hexagonal V2AlC in No. 194, Os at the Al position by DFT (r2SCAN) → magnetic moment of Os 0 μB, relaxation volume -0.1 Å³, shortest Os-V distance 2.72 Å, shortest Os-Al distance 2.80 Å